## HCOOH adsorbed on PF<sub>3</sub>-precovered Rh(111) with 3.0 PF<sub>3</sub> per nm², supercell area of 1.01 nm²
rev-vdW-DF2 results
minimum bond length from adsorbed-species oxygen to surface rhodium: 2.15 angstrom
maximum O–C bond distance in the adsorbate: 1.31 angstrom
internal C-H bond length of the adsorbate: 1.10 angstrom
internal O-H bond length of the adsorbate: 1.02 angstrom